DFT results

According to PBE+D3(BJ), ZrBr4 (#13) (remark: doubtful) has a direction-averaged hole mass mh (harmonic mean) of 1.167 mₑ. According to DFT (PBE), Ba2SeS3 (P1) has a direction-averaged hole mass mh (harmonic mean) of 1.316 mₑ, an isotropic shear modulus μ (Hill approximation) of 13.23 GPa, a modulus of elasticity (Hill average) of 35.10 GPa, an ω_max(Γ) of the simulation cell of 454.5 cm^-1, a formation energy referenced to the C2/c phases of BaS2 and BaSe2 of 10.44 meV per atom and a Voigt-Reuss-Hill Poisson ratio ν_VRH of 0.326. According to PBE+D3(BJ), a 2D form of SnPt3S8 (#164) (thickness 1 layer) has a direction-averaged hole mass mh (harmonic mean) of 0.659 mₑ. At the DFT (PBE) level, Ca2CrMoO8 (#119) (remark: doubtful) shows a direction-averaged hole mass mh (harmonic mean) of 8.292 mₑ and a formation energy referenced to the I41/amd phases of CaCrO4 and CaMoO4 of 0.101 meV per atom. According to r²SCAN+D3(BJ), a 2D form of Sn2GeS2Se4 (#8) (2-layer-thick film) has a direction-averaged hole mass mh (harmonic mean) of 0.360 mₑ. At the DFT (PBE) level, Na3CuO2 (#167) (remark: doubtful) shows a direction-averaged hole mass mh (harmonic mean) of 3.680 mₑ. At the DFT (PBEsol) level, YScInAlN4 (#6) shows a direction-averaged hole mass mh (harmonic mean) of 0.456 mₑ and a formation energy referenced to the R3m phases of YSc2AlN4 and YIn2AlN4 of 26.32 meV per atom. According to optB88-vdW, GaScIn2O6 (R3) has a direction-averaged hole mass mh (harmonic mean) of 2.101 mₑ and a formation energy referenced to the R3 phases of GaIn3O6 and GaSc3O6 of 9.262 meV per atom. At the DFT (LDA) level, Ga6BiPO14 (#160) shows a direction-averaged hole mass mh (harmonic mean) of 3.909 mₑ. At the PBE+rVV10L level, a 2D form of 3R-WS2 (#160) (thickness 1 layer) (remark: doubtful) shows a direction-averaged hole mass mh (harmonic mean) of 0.402 mₑ. According to rev-vdW-DF2, a 2D form of BiSbSeTe2 (#12) (2-layer-thick film) has a direction-averaged hole mass mh (harmonic mean) of 0.239 mₑ. At the DFT (PBEsol) level, ordered Cd0.25Mg0.75O (#6) shows a direction-averaged hole mass mh (harmonic mean) of 1.194 mₑ, an isotropic shear modulus μ (Hill approximation) of 37.40 GPa, a modulus of elasticity (Hill average) of 101.3 GPa, an ω_max(Γ) of the simulation cell of 586.0 cm^-1, a Voigt-Reuss-Hill Poisson ratio ν_VRH of 0.354 and a speed of sound (longitudinal, polycrystalline) of 6.430 km s⁻¹. At the PBE+D4+SOC level, ordered InGa0.5Al0.5Se1.5S1.5 (#1) (remark: doubtful: the gap is so narrow that the bands may be inverted) shows a direction-averaged hole mass mh (harmonic mean) of 0.788 mₑ. According to r²SCAN+rVV10, a 2D form of ordered WS1.5Te0.5 (#26) (2-layer-thick film) has a direction-averaged hole mass mh (harmonic mean) of 1.807 mₑ. At the GLLB-SC level, MgPbSeTe (R3m) shows a direction-averaged hole mass mh (harmonic mean) of 0.324 mₑ. According to DFT (LDA), TaSbNbAsO10 (#38) has a direction-averaged hole mass mh (harmonic mean) of 1.721 mₑ. According to DFT (r2SCAN), Ag4Zn2Si2S7O (#1) (remark: doubtful) has a direction-averaged hole mass mh (harmonic mean) of 1.815 mₑ. At the rev-vdW-DF2 level, Si2WGeO8 (I-42m) (remark: doubtful) shows a direction-averaged hole mass mh (harmonic mean) of 0.670 mₑ. According to DFT (r2SCAN), ordered CaHf0.25Zr0.75S3 (#6) has a direction-averaged hole mass mh (harmonic mean) of 0.677 mₑ. According to DFT (LDA), ordered Mg0.5Cd0.25Zn0.25O (#6) has a direction-averaged hole mass mh (harmonic mean) of 1.040 mₑ. At the PBE+D3 level, Cd8Zn4Se5S3Te4 (#1) shows a direction-averaged hole mass mh (harmonic mean) of 0.239 mₑ. At the DFT (PBEsol) level, Na2LiN3C3O3 (Cm) shows a direction-averaged hole mass mh (harmonic mean) of 2.525 mₑ. According to PBE+D3(BJ), Sb2SeSI2 (#26) (remark: doubtful) has a direction-averaged hole mass mh (harmonic mean) of 0.776 mₑ. At the DFT (PBEsol) level, Zn6Te5Se (P-4m2) shows a direction-averaged hole mass mh (harmonic mean) of 0.186 mₑ.